At the rev-vdW-DF2//r²SCAN+rVV10 level, the reaction O-H* + HfCpCl3 → O-HfCl3* + CpH (HfCpCl3 = trichloro(cyclopentadienyl)hafnium) at a full inhibitor layer of acetylacetone (enol) (bound by Hacac + OH* → C5H7O2* + H2O; 3.3 per nm²) on amorphous HfO2 surface bearing 6.7 OH groups per nm² (1.19 nm² cell) (remark: not checked against measurements; a surface atom is drawn up, over an unknown barrier; one patch of a glass that a learned potential made) shows a reaction energy before product desorption, relative to the separated reactants of 0.44 eV and an overall energy change of reaction from isolated reactants to isolated products of 0.86 eV.
At the transition-state theory on r²SCAN+rVV10 level, tetrakis(dimethylamido)hafnium adsorbed on a full inhibitor layer of butyltrihydroxysilane (bound by Si(nBu)(OH)3 → SiC4H11O3* + ½ H2; 5.4 per nm²), less one molecule per cell, on clean (111) facet of Cu (1.48 nm² cell, gas at 10 Pa) (remark: not checked against measurements; the reference layer relaxed to a lower form; with estimated vibrations) shows a log10 of the equilibrium site occupancy (fraction of sites) by the intact molecule at 250 °C, neglecting reactions of -9.9.